Simulation summary

α-cristobalite SiO2(101) with 4.9 single silanols per nm², band of the bend of OH bonded to Hf and Si (the lower in wavenumber of 2 such; one mode per cell) at the reacting site before the step Hf-O-H* + AlMe3 → Hf-O-AlMe2* + CH4 (earlier: HfCl4 binds at O-H and loses Cl as HCl, then H2O replaces the grafted group's Cl with OH, releasing HCl (three times)), 1.6 nm² cell by PBEsol (remark: not checked against measurements; less sure, as it couples to atoms that were held) → out-of-plane IR intensity per cell 22 km/mol